DFT results

According to r2SCAN+rVV10 with HSE06 band edges, AgCl(100) contacted by cubic TaN(100) (remark: this method failed a lab check: a barrier's change between two metals on one substrate) has an electron Schottky barrier of 0.90 eV and a hole Schottky barrier of 1.46 eV.
At the r2SCAN with HSE06 band edges level, a Ta/InAlAs$_{2}$(110) stack (remark: this method failed a lab check: a barrier's change between two contacts on one III–V crystal; this method failed a lab check: a barrier's change between two nitrides or other such compounds on Si or Ge) shows an electron Schottky barrier of 0.66 eV and a hole Schottky barrier of 0.70 eV.
At the r2SCAN with HSE06 band edges level, Mo3Si on AlP(110) (remark: this method failed a lab check: a barrier's change between two contacts on one III–V crystal; this method failed a lab check: a barrier's change between two nitrides or other such compounds on Si or Ge) shows an electron Schottky barrier of 0.64 eV and a hole Schottky barrier of 1.62 eV.
At the r2SCAN+rVV10 with HSE06 band edges level, Pm-3m ScPt3(110) on Cmc21 Sr2Nb2O7(010) (remark: this method failed a lab check: a barrier's change between two metals on one substrate) shows an electron Schottky barrier of 0.22 eV and a hole Schottky barrier of 3.84 eV.
At the r2SCAN with HSE06 band edges level, a Be/InAs(100) stack (remark: this method failed a lab check: a barrier's change between two contacts on one III–V crystal; this method failed a lab check: a barrier's change between two nitrides or other such compounds on Si or Ge) shows an electron Schottky barrier of -0.59 eV and a hole Schottky barrier of 0.84 eV.
At the r2SCAN with HSE06 band edges level, a NiB/GaN(000$\bar{1}$) stack (remark: this method failed its lab check) shows an electron Schottky barrier of 0.64 eV and a hole Schottky barrier of 2.52 eV.
According to r2SCAN with HSE06 band edges, HfGa3 on diamond(110) (remark: this method failed its lab check) has an electron Schottky barrier of 4.21 eV and a hole Schottky barrier of 1.09 eV.
At the r2SCAN with HSE06 band edges level, a LaPd$_{3}$/6H-SiC(000$\bar{1}$) stack (remark: this method failed its lab check) shows an electron Schottky barrier of 2.07 eV and a hole Schottky barrier of 0.84 eV.